r2SCAN run on tetragonal NaAgSc2Te2Se2 (space group P4/mmm), Ni-on-Ag substitution, 1-in-4 replacement finished: density of states N(E) averaged over approximately EF ± 0.4 eV = 0.228 states/eV per atom, degree of spin polarisation around EF = 7.45 %, total spin magnetic moment of the cell = 1.835 Bohr magnetons, largest local magnetic moment (spin contribution) = 1.197 Bohr magnetons
r2SCAN run on trigonal PdTeSe (space group P3m1), neutral Pd antisite on the Se site, 27 atoms per supercell finished: density of states N(E) averaged over approximately EF ± 0.4 eV = 0.370 states/eV per atom
PBE run on tetragonal CaIn2Si2 (space group P4mm) finished: density of states N(E) averaged over approximately EF ± 0.4 eV = 0.181 states/eV per atom
PBE run on monoclinic B8N7P (space group Pm) (remark: doubtful: the average over energy may be far from the value at the Fermi level itself, and can even change the other way) finished: density of states N(E) averaged over approximately EF ± 0.4 eV = 0.004 states/eV per atom